DFT results

amorphous In-Ga-Zn oxide (In:Ga:Zn = 4:2:3), In atom (bonded to 6 O; 3.08 Å from the defect) at interstitial H (charge +1; as a hydroxyl; nearest metals Zn at 2.4 Å, In at 2.5 Å, Zn at 2.6 Å, In at 2.7 Å and Ga at 3.0 Å)
functional: LAK on r2SCAN geometries
remark: such values missed their lab check, which had only other elements; a learned potential made the glass
quadrupole coupling C_Q of ¹¹⁵In: -222 MHz

CN adlayer on the Al-terminated RuAl(100) surface, A = 1.07 nm²
functional: r2SCAN+rVV10//rev-vdW-DF2
remark: not checked against measurements; at best metastable in rev-vdW-DF2; may be far too high, as forms that rebuild the surface were set aside
mean formation energy per adsorbate (14.9 per nm², against CH4(g), NH3(g) and H2(g)): 3.51 eV

m-HfO₂ (001) slab in vacuum (P21/c, 6 cation layers), 1 HF(ads) per side per cell, cell area 26 Å²
functional: r2SCAN+rVV10
remark: not checked against measurements; sensitive to the arrangement of H; the k-mesh can miss a band edge
electron affinity (from the bulk band edge, mean of both faces): 3.32 eV

amorphous SiO2 with 4.1 OH per nm², WCl5 adsorbed on a full inhibitor layer of (dimethylamino)trimethylsilane (bound by SiMe3(NMe2) + H* → SiC3H9* + C2H7N; 2.8 per nm²), 1.45 nm² cell
functional: r2SCAN+rVV10
remark: not checked against measurements; one patch of a glass that a learned potential made; the slab has a lower form
molecular adsorption energy (negative if bound): -0.57 eV

antiparallel bilayer PtS₂ with AbC AcB stacking, registry given bottom first, anions in caps, applied Ez = D/ε0 with z pointing up, frozen ions, vacuum potential offset is upper side minus lower side, applied ramp subtracted
functional: rev-vdW-DF2
remark: not checked against measurements
electrostatic potential step at -2 V/nm: -1749.3 mV
electrostatic potential step at -1 V/nm: -821.7 mV
electrostatic potential step at -0.4 V/nm: -265.5 mV
electrostatic potential step at 0 V/nm: 105.2 mV
electrostatic potential step at 0.4 V/nm: 476.0 mV
electrostatic potential step at 1 V/nm: 1032.0 mV

V_N near the Si₄O₅N₂/Si(001) interface, interface 2, depth 1.9 Å into a-Si₄O₅N₂, 3 silicon neighbors
functional: TASK
remark: one site in one model; one charge is only metastable; the defect moves or rebonds away from this site; a lower state of another sort isn't counted; the same calculation in HSE06 missed its lab check
transition level above valence band of Si (+1/0): 1.44 eV

reactant complex of the gas-phase reaction Hf(CH3)2Cp2 + SiF(OH)(OSiH3)2 → Hf(OSiF(OSiH3)2)(CH3)2Cp + CpH, singlet; second reactant: a molecular model of a silanol beside a fluoride; surface modeled: silica
functional: r2SCAN-D4//ωB97X-D3(BJ)
remark: not checked against measurements
enthalpy at 298 K relative to the separated reactants: -27.9 kJ/mol

incorporated water (one molecule, as H2O or two hydroxyls) in amorphous In-Ga-Zn-O with [In]:[Ga]:[Zn] = 2:1:3, at a site beside a void where it rests at charge 0 as two hydroxyls, with O bonded to Zn at 1.97 Å, Zn at 2.08 Å, In at 2.26 Å, and O bonded to Ga at 1.84 Å, Zn at 2.04 Å
functional: HSE06 (relaxed in HSE06)
remark: a learned potential made the glass; not checked against measurements, and a related check on crystals missed; one site in one model
energy as two hydroxyls less that as the whole molecule: -0.25 eV